{"compound": "LiSrSb", "space_group": "Pnma", "system": "neutral Sr vacancy, Sr-rich", "method": "r²SCAN", "formation enthalpy [eV]": 3.2}